DFT results

Zr2Ta2AgAu in P4mm, #99
functional: rVV10
remark: doubtful: it includes the strain energy of another functional's geometry
enthalpy of mixing ΔH_mix from the P4/nmm end members ZrTaAg and ZrTaAu: -3.342 meV/atom